Simulation summary

Ni monovacancy diffusion within the plane of the Σ3(112)[1$\bar{1}$0] STGB in NiAl (CsCl prototype) / RPBE (remark: not checked against measurements; may depend on the cell's width) / segregation energy of the defect from the NiAl lattice interior (negative = trapped at the boundary): -0.01 eV